Calculated properties

monoclinic PtCu2Al (C2/m) / LDA / density of states N(E) averaged over approximately EF ± 0.4 eV: 0.308 states/eV per atom
monoclinic Ba5Sr2Ca5 (C2/m) / r2SCAN+SOC / density of states N(E) averaged over approximately EF ± 0.4 eV: 1.397 states/eV per atom
orthorhombic SnGe11 (Pmm2), neutral Ge interstitial (Ge_{i}), 24-atom cell / r2SCAN+rVV10 / density of states N(E) averaged over approximately EF ± 0.4 eV: 0.257 states/eV per atom
tetragonal ordered SrAu2In0.5Ga1.5 (P-4m2), neutral Au interstitial (Au_{i}), 30-atom cell / r2SCAN / density of states N(E) averaged over approximately EF ± 0.4 eV: 0.389 states/eV per atom
NbW2S5Te, neutral W vacancy (next to 4 S and 2 Te) in a sheet, 27-atom cell / r2SCAN+SOC / density of states N(E) averaged over approximately EF ± 0.4 eV: 0.400 states/eV per atom
tetragonal Ti2Ag (I4/mmm), Sb on the Ti site (Sb_{Ti}), 1 in 18 / PBEsol / density of states N(E) averaged over approximately EF ± 0.4 eV: 0.831 states/eV per atom
monoclinic CaYO4 (Cm) / AM05 / density of states N(E) averaged over approximately EF ± 0.4 eV: 0.845 states/eV per atom
Zr4N3 (C2/m) / HSE06 / density of states N(E) averaged over approximately EF ± 0.4 eV: 0.312 states/eV per atom
Ti9Zn3C2N (P-3m1) / PBEsol / density of states N(E) averaged over approximately EF ± 0.4 eV: 0.627 states/eV per atom / alloy formation enthalpy from the Pm-3m parent compounds Ti3ZnN and Ti3ZnC: -2.072 meV atom⁻¹
tetragonal TaMnGa2 (P4/mmm) / r2SCAN / density of states N(E) averaged over approximately EF ± 0.4 eV: 0.438 states/eV per atom / spin polarization near EF: -15.60 % / maximum spin magnetic moment on a single atom: 3.614 μB
Ta2Nb3CN4 (P-6m2), Mo substituting for Nb (site 2 of 2), 1 in 12 / HSE06 / density of states N(E) averaged over approximately EF ± 0.4 eV: 0.182 states/eV per atom
B2 CoAl (Pm-3m), As substituting for Co, 1 in 16 / r2SCAN / density of states N(E) averaged over approximately EF ± 0.4 eV: 0.507 states/eV per atom
ZrTiTa2Si8 (Amm2) / PBEsol (remark: doubtful: it relaxed to a cell whose proportions differ from the given one's by over 8%) / density of states N(E) averaged over approximately EF ± 0.4 eV: 0.419 states/eV per atom
orthorhombic Y5Ni2Sn (Fmmm), neutral Sn-on-Ni antisite (Sn_{Ni}), 32-atom cell / r2SCAN / density of states N(E) averaged over approximately EF ± 0.4 eV: 0.924 states/eV per atom
NbMo3S4Se4 (P-6m2), Sb substituting for Mo (next to 3 S and 3 Se), 8.33% Sb / vdW-DF2 / density of states N(E) averaged over approximately EF ± 0.4 eV: 0.341 states/eV per atom
CaLa2Ag5Au (Amm2) / HSE06 / density of states N(E) averaged over approximately EF ± 0.4 eV: 0.555 states/eV per atom / alloy formation enthalpy from the P6/mmm parent compounds CaLa2Ag6 and CaLa2Au6: -13.28 meV atom⁻¹
rhombohedral Zr3TaC2N2 (R-3m) / MGGAC / density of states N(E) averaged over approximately EF ± 0.4 eV: 0.289 states/eV per atom
tetragonal ordered In4.5Ga0.5Sn (P4/mmm), neutral Ga interstitial (Ga_{i}), 24-atom cell / vdW-DF-cx (remark: doubtful: a label or description may not fit the structure that was computed) / density of states N(E) averaged over approximately EF ± 0.4 eV: 0.447 states/eV per atom
Ti3Nb3Ge4 (C2), Sb substituting for Ge (site 2 of 3), 1 in 12 / r2SCAN / density of states N(E) averaged over approximately EF ± 0.4 eV: 0.422 states/eV per atom
cubic Nb3Ni (Pm-3n), Pt on the Ni site (Pt_{Ni}), 1 in 8 / r2SCAN / density of states N(E) averaged over approximately EF ± 0.4 eV: 1.078 states/eV per atom
tetragonal MgPd2Ga (P4/mmm), Zn on the Ga site (Zn_{Ga}), 1 in 8 / HSE06 / density of states N(E) averaged over approximately EF ± 0.4 eV: 0.311 states/eV per atom
tetragonal SrPd2Au4 (I4/mmm), neutral Pd vacancy (V_{Pd}), 28-atom cell / AM05 / density of states N(E) averaged over approximately EF ± 0.4 eV: 0.359 states/eV per atom
Hf4Ta2Al3C3 (C2/c), neutral Al vacancy (site 1 of 2), 24-atom cell / PBEsol / density of states N(E) averaged over approximately EF ± 0.4 eV: 0.461 states/eV per atom
rhombohedral ordered W0.125Mo0.875 (R-3m), neutral Mo vacancy (V_{Mo}) (site 2 of 3), 32-atom cell / r2SCAN+SOC (remark: doubtful) / density of states N(E) averaged over approximately EF ± 0.4 eV: 0.557 states/eV per atom